Sr2FeCrAsO3 in P4/nmm, no. 129, 600 K by r2SCAN => third-order anharmonic force in classically sampled thermal configurations as a percent of the harmonic force 23, % of heat-carrying phonon scattering from 4ph processes 12, percentage of lattice thermal conductivity from wave-like tunnelling 11
BaZn3(BO3)2F2 in P-3, no. 147, 300 K by r2SCAN => third-order anharmonic force in classically sampled thermal configurations as a percent of the harmonic force 16, % of heat-carrying phonon scattering from 4ph processes 9, percentage of lattice thermal conductivity from wave-like tunnelling 17